At the r2SCAN with semicore states level, an O atom (bonded to 3 In and 1 Zn at 2.02 to 2.20 Å) in a-InGaZnO (In:Ga:Zn = 5:1:3) (pristine, quenched model 3) (remark: such values missed their lab check; a learned potential made the glass) shows a ¹⁷O QCC (C_Q) of 2.82 MHz. According to optB88-vdW//rev-vdW-DF2, the reaction Ru(Cp)* → Ru(cyclo[CCHCHCHCH])* + H* on Ru(10-15) (remark: this method puts whole depositions too far uphill) has a ΔE_rxn (species adsorbed separately) of 0.12 eV. According to HSE06 on r2SCAN geometries, an In atom (neighbours O at 2.08, 2.18, 2.27, 2.30, 2.50 and 2.60 Å; H at 1.84 Å; nearest metal Ga at 3.06 Å; 1.84 Å from the defect) at an O vacancy holding one H (charge -1; as H on metal; the missing O was bonded to 2 In and 1 Ga; nearest metals In at 1.9 Å, In at 2.1 Å, Ga at 2.9 Å, In at 3.1 Å and Ga at 3.2 Å) in amorphous In-Ga-Zn oxide (In:Ga:Zn = 4:2:3) (remark: such values missed their lab check, which had only other elements; a learned potential made the glass; it may ionize in a larger cell; metals trap two of the electrons, and in HSE06 such forms are almost never as stable as charge +1; includes a lasting rearrangement of the glass) has a ¹¹⁵In NQCC (C_Q) of -232 MHz and a η_Q of 0.55. At the r2SCAN+rVV10 level, the ligand transfer F* + BBr3 → Br* + BFBr2, which hands Br to a top Hf atom (originally bonded to 5 F and 3 O) on F-covered monoclinic HfO2(-111), 18.3 F atoms/nm² (periodic surface cell, 1.31 nm² in area) (remark: a surface atom is also pulled from its site; the product has a lower form; the starting site has a lower form; the surface is metastable, as it has a lower form) shows a new bromine–hafnium bond length in the product of 2.44 Å. At the DD-r2SCAN level, the H_i–O_i complex in A-type La2O3 (most favourable atomic arrangement for each defect charge) (remark: the same atoms are lower as another defect; the pair may not be bound; the supercell may bias an open shell's anisotropy; not checked against measurements) shows a slope of defect formation energy vs. (001) biaxial tensile strain, charge state +2, Fermi level at VBM of -147 meV/%, a dE_f/dε for uniaxial stress ∥ [100] (ε > 0 in tension, q = +2, E_F = E_VBM, min. over orientations) of -47 meV/% and a maximum strain derivative of the defect formation energy over orientations, uniaxial tension along [100], charge state +2, Fermi level at the VBM of -11 meV/%. According to r2SCAN+rVV10, Hf0.5Zr0.5O2 + 12.5 at.% B (cation basis), orthorhombic Pbca, antipolar, with 3.12% of O sites empty to balance the dopant charge (fully relaxed Hf14Zr14B4O62 supercell, one special quasi-random structure) has a B effective coordination number of 3.0, a mean B bond length of 1.386 Å, a Hf effective coordination number of 6.6, a mean Hf bond length of 2.122 Å, a Zr effective coordination number of 6.5 and a mean Zr bond length of 2.136 Å. At the PBE0-D3(BJ)//ωB97X-D3(BJ) level, the gas-phase oxidative addition of NH3 to PtCl2(CO) to form PtH(NH2)Cl2(CO) (remark: the same calculation in ωB97M-V missed its lab check on transition metals' reaction enthalpies) shows a reaction enthalpy ΔH_r (298 K) of 22.4 kJ/mol. At the r2SCAN+rVV10 on rev-vdW-DF2 geometries level, an ordered monolayer of the alcohol C8H18O (R-OH → RO* + H*, R = octyl, H* on a surface anion) on bare Cu2O(111) (4.84 molecules per nm², 3 per cell) (remark: this kind of calculation missed its lab check; such changes were mostly too negative; a non-stoichiometric surface may be more stable; not every molecule is bonded to the surface; protons moved, so the layer isn't quite the equation's product; includes a rearrangement of the surface) shows a vacuum level shift ΔE_vac on coating, excluding band bending of -1.80 eV. At the PBEsol ΔSCF on r2SCAN+rVV10 geometries level, an Al atom (in CH3Al; bonded to C, and to 4 Mo of the surface) of the adsorbed product of the step AlMe2* → AlMe* + Me* (earlier: AlMe3 monomer dissociates at its bond to Me) on uncovered (110) face of molybdenum (surface coverage 0.89 nm⁻²) (remark: not checked against measurements; the product may have lower forms) shows a core-level Al 2p3/2 binding-energy shift (relative to Al bonded to 3 C in gaseous AlMe3, after adding the adsorbate-free surface's work function) of -2.51 eV. At the ωB97M-V//r2SCAN+rVV10 level, Ru(acac)3 adsorbed on amorphous Al2O3 with 7.2 OH per nm² (molecular adsorption, coverage 0.45 nm⁻²) (remark: not checked against measurements; partly dissociated, with a bond stretched by over 18%; one small patch, and a learned potential made the glass; the surface is metastable, as it has a lower form; a bond of the surface opens) shows an E_ad (negative values indicate attraction to the surface) of -2.09 eV. According to transition-state theory on optB88-vdW//r2SCAN+rVV10, the reaction C4H12NSi* + H2O → C4H13NOSi + H* at a full inhibitor layer of bis(dimethylamino)dimethylsilane (bound by SiMe2(NMe2)2 → SiC4H12N* + C2H6N*; 1.1 per nm²) on TiN (100), bare (1.78 nm² slab cell, gas phase at 10 Pa) (remark: r2SCAN+rVV10 missed its lab check on layers' densities and losses; from a constrained structure, not a true saddle; its electronic state is in doubt; with estimated vibrations) has a log10 of the probability of reaction per gas-surface collision at 250 °C of -18.9. At the RPBE on rescaled r2SCAN geometries level, an isolated 0.22 nm thick (0001) slab of Os [P6_3/mmc, no. 194] (1 ML thick) (remark: the relaxation wasn't fully converged; functionals differ widely on its moments) shows an electronic density of states at the Fermi energy, N(E_F) of 2.20 states/(eV atom). According to scalar-relativistic LDA, the As–Se pair (neutral atoms, isolated) (lowest state found, impact parameter b = 0, vs. E_cm) (remark: not checked against measurements) has a distance of closest approach r_0 at E = 1000 eV of 0.601 Å and a distance of closest approach r_0 at E = 3000 eV of 0.4183 Å. At the RPBE//rev-vdW-DF2 level, the reaction Rh(C2H4)(PF3)2* → Rh(PF3)2* + C2H4* on Al/Rh-terminated RhAl(110) (remark: this method puts whole depositions too far uphill) shows a ΔE_rxn (species adsorbed separately) of -0.65 eV. According to transition-state theory on optB88-vdW//r2SCAN+rVV10, the reaction O-[C5H13O2Si]* + Hf(MeCp)2Me(OMe) → O-Hf(MeCp)2(OMe)* + [C5H13O2Si]Me (Hf(MeCp)2Me(OMe) = methoxo(methyl)bis(methylcyclopentadienyl)hafnium) at a full inhibitor layer of trimethoxy(propyl)silane (bound by Si(nPr)(OMe)3 + H* → SiC5H13O2* + CH4O; 2.8 per nm²), less one molecule per cell, on amorphous SiO2 film surface with an areal OH density of 4.1/nm² (1.45 nm² slab cell, gas phase at 10 Pa) (remark: not checked against measurements; a spectator ligand has slipped on or left its metal; an unconfirmed saddle; one patch of a glass that a learned potential made; the slab has a lower form; with estimated vibrations) has a log10 of the surface reaction rate constant relative to the adsorbed state, k in s⁻¹, T = 250 °C of -11.0. At the r2SCAN on HSE06 geometries level, the B_Si–In_Si complex in diamond cubic Si (charge -1, spin 1/2, about C3v symmetry, nucleus: Si with 4 Si at 2.36 Å, 5.69 Å from the atom with the most spin, mean of 3 alike) shows a net spin within the atom's Voronoi cell of 0.013 electrons. At the CCSD(T)//PBE0-D3(BJ) level, the gas-phase reaction BH2(NEtMe) → BH + HNEtMe (remark: not checked against measurements; the saddle lies below the separated products) shows a single-step enthalpy barrier at 298 K of 434.4 kJ/mol. At the DFT-PBEsol level, vacancy-compensated Ba-doped Pca2₁ ZrO2, Ba on 3.12% of cation sites and vacancies on 1.56% of O sites ((001) film, 0% biaxial strain, Zr31BaO63 SQS cell, homogeneous polarization switching with polar and spacer layers interchanged) (remark: the same calculation in r2SCAN+rVV10 missed its lab check; real films switch at far lower fields) shows an intrinsic E_c from the steepest slope of the path (forward) of 9.4 MV/cm and an intrinsic switching field from the maximum slope of the energy path, backward of 7.3 MV/cm. According to r2SCAN+rVV10, a parallel bilayer of H-MoTe2 sliding from AbA BcB to AbA CaC stacking (at +2% biaxial strain, sites lettered from the bottom, anions in capitals) (remark: not checked against measurements) has a shear domain wall energy γ_DW from the Frenkel-Kontorova model of 0.812 eV/nm, a tensile domain wall energy (Frenkel-Kontorova model) of 1.320 eV/nm and a tensile domain wall width (Frenkel-Kontorova model) of 5.40 nm. At the DFT-PBEsol level, ZrO2:N in the monoclinic P21/c phase, N on 3.12% of the anion sublattice, compensating V_O on 1.56% of sites (fully relaxed Zr32O61N2 supercell) (remark: not checked against measurements) shows a calculated band gap (counting any defect levels) of 3.4 eV. According to r2SCAN+rVV10, a freestanding ZrO2 membrane with (010) faces and 7 cation layers, derived from the polar oIII polymorph (Pca2_1) (bulk P ∥ c, clean slab) (remark: not checked against measurements) has a polar displacement in the middle of the film as a fraction of the bulk value, along the bulk displacement direction of 103 %, a mid-film cation–anion polar displacement (in-plane magnitude) of 0.299 Å and a size of the out-of-plane polar shift between the cation and anion sublattices in the middle of the film of 0.004 Å. According to DD-r2SCAN, B on C's site next to interstitial H in 3C-SiC [F-43m] (in its lowest form at each charge) (remark: not checked against measurements) has a lowest principal value of the elastic dipole tensor for q = +1, E_F = E_VBM (positive = expansive) of 4.0 eV, a middle principal elastic dipole moment at charge +1, Fermi level at VBM (sign convention: positive expands the crystal) of 8.5 eV and a most positive principal value of the elastic dipole tensor for charge state +1, Fermi level pinned at the VBM (positive for an expansive defect) of 14.4 eV. At the B2GP-PLYP-D3(BJ)//ωB97X-D3(BJ) level, the gas-phase dissociative electron attachment e⁻ + SiH3(StBu) → SiH3⁻ + StBu (remark: not checked against measurements) shows a thermochemical threshold at 0 K of 2.32 eV. According to LC-ωPBE-D3(BJ)/SMD//B3LYP-D4, the aqueous reaction Si(NH2)F2-N(SiH3)2 + HF2⁻ (Si–N scission, SiN_x cluster model) (extra explicit waters: 3, etchant: 1 M, mechanism: associative) (remark: this method missed its lab check) has a Gibbs free energy of the reactant complex relative to the separated reactants at 25 °C of 31.7 kJ/mol, a first transition-state free energy referenced to the reactants at infinite separation (silicon–fluorine bond formation, 25 °C) of 38.1 kJ/mol, a ΔG(INT1, adduct) at 25 °C relative to separated reactants of 3.1 kJ/mol, a Gibbs energy ΔG at 25 °C of transition state 2 (2 hydrogen transfers) referenced to infinitely separated reactants of 10.8 kJ/mol, a free energy of intermediate 2 (an adduct) with respect to the isolated reactants at 25 °C of -30.4 kJ/mol and a ΔG(isolated reactants → TS3) at 25 °C with the Si-O bond forming in TS3 of -3.8 kJ/mol.